DFT results

At the r2SCAN level, gold-197 Mössbauer spectra of HfAuIn (space group No. 139) shows a QS(Au) of -1.63 mm/s, a principal EFG component V$_{zz}$ at the Au site of -15.4 ×10²¹ V/m² and an EFG asymmetry (Au) of 0.00.
At the r2SCAN with HSE06 band edges level, O$_{\mathrm{S}}$ in La$_3$CuO$_2$S$_3$ (space group No. 62) (growth environment most conducive to this defect, lattice site 4c (0.09, 0.25, 0.43)) shows a formation energy for E$_F$ in the middle of the band gap of 0.90 eV.
According to r2SCAN, Cs$_3$VO(CO$_3$)(O$_2$)$_2$ (space group No. 8) (calculated at 300 K) has a phonon thermal conductivity in the a direction inside one 100 nm grain of 0.42 W/m-K and a lattice thermal conductivity κ$_L$ of an individual 100 nm crystallite along the c axis of 0.56 W/m-K.
According to r2SCAN + SOC, VFe$_4$Ga (space group No. 12) has a magnetocrystalline anisotropy energy per unit volume of 0.56 MJ/m³, a magnetic anisotropy energy (MAE) of 0.051 meV per magnetic atom, a μ₀H_a of 1.1 T, a hardness parameter κ of 0.66 and a BH_max limit of 323 kJ/m³.
At the r2SCAN level, iridium-193 Mössbauer spectra of BaRhIrGe$_2$ (space group No. 119) shows a QS(Ir) of 1.56 mm/s, a principal EFG component V$_{zz}$ at the Ir site of 10.1 ×10²¹ V/m² and an EFG asymmetry (Ir) of 0.00.
According to r2SCAN+U, Ac$_2$MnIrO$_8$ (space group No. 2) has a principal EFG component V$_{zz}$ at the Ir site of -8.86 ×10²¹ V/m², an EFG asymmetry (Ir) of 0.79, an absolute value of eQV_zz/h at the iridium nucleus of 175 MHz and a position of the highest-frequency peak in the iridium NQR spectrum of 96.2 MHz.
According to HSE06 + SOC, electron carriers in CsSCN (space group No. 62) has a Seebeck coefficient α for a doping density of 1e+18/cm³ at 300 K of -618 μV K⁻¹, a Seebeck coefficient α for a doping density of 1e+19/cm³ at 300 K of -420 μV K⁻¹, a Seebeck coefficient α for a doping density of 1e+20/cm³ at 300 K of -226 μV K⁻¹ and a Seebeck coefficient α for a doping density of 1e+21/cm³ at 300 K of -62 μV K⁻¹.
According to r2SCAN, Nd2Co2Al (space group Immm) has a T$_C$ without 4f moments of 345 K.